Mn substituting for Si at the coherent interface of C54 TiSi2(001) with O-terminated α-quartz SiO2(0001), one solute atom per 0.59 nm², matched at 1:1 surface cells, rotated by 0.1°, SiO2 strained by -2.9% and -3.4%, with a the shortest axis and c the longest by RPBE (remark: not checked against measurements; an idealized interface, with no sites tried inside the SiO2) => segregation energy from a substitutional site in bulk TiSi2 (negative if bound) (most stable site) -1.45 eV